At the r²SCAN, against HSE06's band edges level, the Mg_i defect in tetragonal O8TiZr3 (space group I-42m) shows a min(E_T − E_V, E_C − E_T) for the deepest defect level of 1.11 eV.

According to hybrid DFT (HSE06), tetragonal AsErOZn (space group P4/nmm) (remark: 4f levels left out) has a theoretical energy gap of 1.73 eV.

According to G0W0 from r²SCAN, monoclinic Ga4O8Si (space group C2/m) (start: r²SCAN) has a lowest direct E_g^QP (G0W0 from r2SCAN) of 5.67 eV and a smallest vertical gap minus band gap by single-shot GW on r2SCAN orbitals of 0.01 eV.

At the an optimally tuned hybrid with spin-orbit coupling level, monoclinic S3SbSc (space group P21/m) shows a theoretical energy gap of 1.53 eV.

At the G0W0 from r²SCAN level, orthorhombic WO3 (tungsten trioxide) (space group Pbcm) shows a G₀W₀ onset energy for fast impact ionization by hot electrons of 9.2 eV, a fast impact ionisation onset E_onset for holes (G₀W₀) of 5.2 eV, a hot-electron lifetime 15 eV above the conduction band edge (G0W0) of 1.52 fs and a theoretical G₀W₀ QP energy gap taken as input to the ionization rates of 2.99 eV. Measurements on WO3 (P21/c) find a band gap of 2.6 eV.

According to DFT (r2SCAN), rhombohedral Ca2GaO6Sb (space group R-3) has a ΔE_f of -2.47 eV atom⁻¹.

At the DFT (r2SCAN) level, the He_i defect in hexagonal Hf4N3Si (space group P63/mmc) (remark: with the framework broken) shows an E_b of one added He atom of -2.46 eV.

According to r²SCAN+rVV10, monoclinic Bi3InTe6(100) (space group Cm) has an E_surf of 0.16 J m⁻².

At the r²SCAN with independent particles and HSE06's gap, where absorption reaches 1 per μm level, monoclinic Ca2MoO5 (space group C2) (gap: HSE06, wavelength: 589, thickness: 500) (remark: by direct transitions alone, 0.13 eV above the indirect gap) shows a photon energy at α = 1 × 10⁴ cm⁻¹ of 4.54 eV.

At the DFT (r2SCAN) level, perovskite SrHfS3 (space group Pnma) shows an electron DOS mass of 1.03 m₀, a valence-band DOS effective mass of 0.81 m₀, a minimum CB to CB+1 separation ΔE_min around the CBM of 0.00 eV, a lightest principal electron mass of 0.35 m₀, a heaviest principal electron mass of 0.58 m₀ and an energy of the lowest opposite-spin conduction state above the conduction band minimum of 0.00 eV.

At the optB88-vdW level, monoclinic Mo7OsSe16 (space group Cm) shows a ΔE_f of -0.56 eV atom⁻¹.

According to DFT (r2SCAN), CHf2Se MAX phase(0001) has an E_surf of 1.37 J m⁻².